Calculated properties

Within PBEsol, hexagonal MgZn5 (space group P-6m2) is found to have a phonon-induced electrical resistivity parallel to the basal plane at room temperature of 8.186 uOhm cm, a phonon contribution to the c-axis resistivity at room temperature of 8.187 uOhm cm, a total EPC strength λ of 0.432 and an electron mean free path λ (300 K) of 13.53 nm. As measured, MgZn5 (phase not stated) has a resistivity of 23.697 μΩ cm (polycrystal, 313 K, electrical conductivity, deformed sample).
Within r2SCAN, rhombohedral Zr2NbMo3 (space group R-3m) is found to have a phonon-induced electrical resistivity parallel to the basal plane at room temperature of 15.44 uOhm cm, a phonon contribution to the c-axis resistivity at room temperature of 18.80 uOhm cm, a total EPC strength λ of 0.310 and an electron mean free path λ (300 K) of 8.409 nm.
Within r2SCAN, Hf3Ta2NbC6 (space group P-3m1) (on the lattice of Ti3Ta2NbC6) is found to have a phonon-induced electrical resistivity parallel to the basal plane at room temperature of 13.06 uOhm cm, a phonon contribution to the c-axis resistivity at room temperature of 11.93 uOhm cm, a total EPC strength λ of 0.477 and an electron mean free path λ (300 K) of 8.520 nm.
Within PBEsol, tetragonal TiW2 (space group I4/mmm) is found to have a phonon-induced electrical resistivity parallel to the basal plane at room temperature of 9.697 uOhm cm, a phonon contribution to the c-axis resistivity at room temperature of 21.65 uOhm cm, a total EPC strength λ of 0.561 and an electron mean free path λ (300 K) of 6.832 nm.